{"formula": "TiCrIr6", "sg": "P-6m2", "xc": "GGA-PBEsol", "theoretical bandgap [eV]": 0.0}
{"formula": "Sr2IrPt3Tl4", "sg": "P-4m2", "xc": "GGA-PBEsol", "E_form [eV per atom]": -0.3}
{"formula": "Zr4Fe2IrRh", "sg": "P4/mmm", "xc": "GGA-PBEsol", "net spin moment [μB/atom]": 0.2}
{"formula": "BiNbO4", "sg": "I41/amd", "xc": "PET-MAD-S 1.6 (machine-learned potential)", "Hill shear modulus [GPa]": 34.79, "Young's modulus (Voigt–Reuss–Hill average) [GPa]": 94.74, "elastic stiffness coefficient c11 [GPa]": 201.2, "elastic stiffness coefficient c12 [GPa]": 46.61, "elastic stiffness coefficient c13 [GPa]": 78.98, "elastic stiffness coefficient c33 [GPa]": 223.6}